{"compound": "4H-SiC", "space_group": "P63mc", "system": "Al-F pair (Al_Si–F_i), 4H polytype, charge -1, spin 1/2, on the hexagonal site of Si, about C1 symmetry, nucleus: Si with 4 C at 1.83 to 1.89 Å, 1.83 Å from the atom with the most spin, mean of 2 alike", "method": "PBEsol on HSE06 geometries", "remark": "this charge is never the stable one; the isotropic part lacks core polarization", "²⁹Si a_iso [MHz]": 19.5, "²⁹Si anisotropic HFCC A_aniso (A∥ = A_iso + 2A_aniso) [MHz]": -1.01}
{"compound": "diamond cubic Si", "space_group": "Fd-3m", "system": "Bi on Si's site next to a vacancy of Si, charge 0, spin 1/2, about Cs symmetry, nucleus: Si with 4 Si at 2.36 Å, 3.84 Å from the atom with the most spin, mean of 2 alike", "method": "PBEsol on HSE06 geometries", "remark": "the ground state is unsure; may be spin-contaminated; the isotropic part lacks core polarization", "²⁹Si a_iso [MHz]": -16.5, "²⁹Si anisotropic HFCC A_aniso (A∥ = A_iso + 2A_aniso) [MHz]": -2.64}